Simulation summary

At the B2GP-PLYP-D3(BJ)//ωB97X-D3(BJ) level, gaseous YCp3 (name: tris(cyclopentadienyl)yttrium) (remark: not checked against measurements) shows a vertical ionization energy of 7.02 eV and an ionization energy (adiabatic) of 6.92 eV.
At the ωB97M-V//ωB97X-D3(BJ) level, gaseous OsCl4 (name: osmium tetrachloride) (remark: not checked against measurements; a ground state's spin is unsure) shows a vertical ionization energy of 10.06 eV, an ionization energy (adiabatic) of 9.13 eV, a vertical electron affinity EA_v of 3.74 eV and an adiabatic electron affinity (EA_a) of 4.21 eV.